First-principles data

Crystal & Case & Functional & Net magnetic moment [μB/atom] \\
\hline
rutile-type nickel(II) fluoride & (001) biaxial strain, ε = -0.8% & PBE+U & 0.00 \\